Within BLYP, intermetallic FePb₂ (space group Fmmm, orthorhombic) is found to have an average volume per atom of 25.0 Å^3/atom.
lead cadmium tin telluride (Pb₃CdSn₂Te₆) (space group Amm2, orthorhombic) was studied in PBEsol, where its density of states within about 0.4 eV of the Fermi energy equals 0.153 states/eV per atom.
Within PBEsol, LaPdGeP (space group P4/nmm, tetragonal) is found to have a density of states within about 0.2 eV of the Fermi energy of 0.493 states/eV per atom, a polycrystalline shear modulus in the Voigt-Reuss-Hill approximation of 37.91 GPa, a Young's modulus E in the Hill approximation of 99.68 GPa, an elastic modulus C11 of 132.1 GPa, an elastic modulus C12 of 77.89 GPa and an elastic modulus C13 of 56.20 GPa.
Within r²SCAN+D4, CaMgBiCl (space group R-3m) is found to have a ΔE_f of -1.44 eV per atom.